TiGeO4 (I4_1/a) by hybrid DFT (HSE06) -> energy at which optical absorption first reaches 10 per micrometre 4.367 eV, power reflection coefficient at 589 nm 16.04 %, refractive index at 589 nm 2.336, k (589 nm) 0.000, refractive index at 193 nm 2.701, k (193 nm) 1.266